Simulation summary

Crystal & Symmetry & Case & Functional & Remark & E_vac − E_CBM [eV] & measured \\
\hline
ordered Ga0.2Al0.8P0.4As0.6(100) & I-4m2, No. 119 & t_film = 4.0 Å & r²SCAN & - & 3.52 & - \\
LiTl2TiCl6(10-10) & R-3, No. 148 & t_film = 6.0 Å & HSE & - & 3.44 & - \\
Ge9C(100) & Imm2, No. 44 & t_film = 3.8 Å & r²SCAN & - & 4.28 & - \\
alpha-Ga2O3(0001) & R-3c, No. 167 & t_film = 6.7 Å & PBEsol+D3 & - & 3.90 & Ga2O3 (C2/m): electron affinity = 4 eV \\
Cs2SiH2F4(010) & C2/m, No. 12 & t_film = 11.8 Å & GGA-PBEsol & - & 1.50 & - \\
YScAl2N4(11-20) & R3m, No. 160 & t_film = 4.7 Å & r²SCAN+SOC & - & 2.31 & - \\
Ag2TlAsS4(010) & I222, No. 23 & t_film = 6.8 Å & SCAN+rVV10 & - & 3.89 & - \\
Cs2Tl3Cl5(100) & C2/m, No. 12 & t_film = 20.0 Å & HSE & - & 1.95 & - \\
BaGeAs2 & I-42d & (110) surface, 15.8 Å film & r²SCAN & - & 3.05 & - \\
MgCoO3(0001) & R-3, No. 148 & t_film = 9.0 Å & HSE & - & 6.75 & - \\
Zr3S2Se4 & C2/m, No. 12 & two-dimensional (2D) nanosheet, thickness 1 layer & r²SCAN+D3(BJ) & - & 5.16 & - \\
BiSb2GaTe6 & P1, No. 1 & two-dimensional (2D) nanosheet, 2 monolayers & v2-sregTM & doubtful & 4.61 & - \\
Sn2TeSe6 & - & Te_Sn^{0} defect in a sheet, supercell of 27 atoms & r²SCAN+D3(BJ) & - & 4.96 & - \\
Cu2ZnGeS2Se2(110) & Pmn21, No. 31 & t_film = 10.0 Å & rSCAN & - & 3.85 & - \\
NbVO5(010) & P21/m, No. 11 & t_film = 3.7 Å & HISS & - & 4.16 & - \\
K2BC3N3(010) & Fdd2, No. 43 & t_film = 13.3 Å & HSE & - & 0.95 & - \\
ordered CdS0.2Te0.8(100) & I-4m2, No. 119 & t_film = 4.5 Å & HLE16 & - & 4.25 & - \\
Pb2Cd2SnSe5(11-20) & R-3m, No. 166 & t_film = 8.4 Å & HSE & - & 3.52 & - \\
LaLu2AlO6(110) & Pmn21, No. 31 & t_film = 9.3 Å & r²SCAN+D3(BJ) & - & 1.45 & - \\
K2CN2(100) & C2/m, No. 12 & t_film = 8.1 Å & r²SCAN & - & 0.89 & - \\
MgTe(100) & P42/mnm, No. 136 & t_film = 3.9 Å & WC & - & 3.01 & - \\
SnS & Cmc21, No. 36 & two-dimensional (2D) nanosheet, 3 monolayers & HISS & - & 3.18 & SnS (Pnma): electron affinity = 3.65 eV (single crystal, 300 K, XPS and IPES) \\
Ga3AlBAs5(100) & Imm2, No. 44 & t_film = 3.8 Å & r²SCAN+D3(BJ) & - & 3.78 & - \\
LaCuO3(010) & Pbcm, No. 57 & t_film = 6.3 Å & r²SCAN & - & 3.96 & - \\